Task: estimate the TASK result for oxygen vacancy (V_O) close to the interface between amorphous SiO2 and amorphous InGaZnO4 (z = 0.3 Å into amorphous SiO2, with z = 0 at interface 1) (remark: one site in one model; shallow levels aren't counted; a nearby site is lower; a lower state of another sort isn't counted).
Answer: most stable defect charge state with the Fermi energy at the amorphous InGaZnO4 valence-band edge 2 e and most stable charge state when EF lies at the CBM of a-InGaZnO4 0.00 e

Q: What does HISS give for an O vacancy with added NH near the interface of amorphous Al2O3 on amorphous InGaZnO4 (6.4 Å into the amorphous InGaZnO4 from interface 1) (remark: one site in one model; shallow levels aren't counted; the passivant doesn't stay bonded at the defect; includes a wider rearrangement of the stack)?
A: The most stable defect charge state with the Fermi energy at the amorphous InGaZnO4 valence-band edge is 4 e and the most stable charge state when EF lies at the CBM of a-InGaZnO4 is 0.00 e.